DFT results

We ran HSE06 hybrid DFT on a neutral C-site vacancy (site 1 of 3) in ordered Hf₀.₂Zr₀.₈C [C2/m, No. 12] (supercell size: 30 atoms, reference: pure elements) (remark: doubtful: it includes the strain energy of another functional's geometry) and found that its defect formation energy is 0.68 eV.
We ran DFT-LDA on a neutral Se-site vacancy in CrSeBr [P3m1, No. 156] (supercell size: 27 atoms, reference: pure elements) (remark: doubtful: it includes the strain energy of another functional's geometry) and found that its defect formation energy is 2.97 eV.
When a neutral Sb-site vacancy (10-fold site) in ordered Rb₀.₅K₁.₅AuSb [Pm, No. 6] (supercell size: 32 atoms, reference: pure elements) is calculated with SevenNet-l3i5 (machine-learned potential), the defect formation energy is 1.79 eV.
We ran optB88-vdW on a neutral Pt-site vacancy (site 2 of 2) in TiSnPt₂S₈ [P3m1, No. 156] (supercell size: 36 atoms, reference: pure elements) (remark: doubtful: it includes the strain energy of another functional's geometry) and found that its defect formation energy is 4.38 eV.
When a neutral Al vacancy (14-fold site) in Ru2NiCuAl2 [P4mm] (24-atom cell, from the pure elements) is calculated with BEEF-vdW (remark: doubtful: it includes the strain energy of another functional's geometry), the defect formation energy is 3.45 eV.
When neutral antisite Ni on the Ag sublattice (site 7 of 8) in NiAg₈In₅ [Pm, No. 6] (supercell size: 28 atoms, reference: pure elements) is calculated with DFT (PBEsol), the defect formation energy is 0.31 eV.
When a neutral Ti vacancy in BaCa2Ti2H14 [I4/mmm] (38-atom cell, from the pure elements) is calculated with HSE06 hybrid DFT, the defect formation energy is 5.33 eV.
When neutral antisite Te on the Se sublattice (site 2 of 5) in a sheet of In₅GaTeSe₅ (supercell size: 36 atoms, reference: pure elements) is calculated with PET-OMAD-S (machine-learned potential), the defect formation energy is 0.35 eV.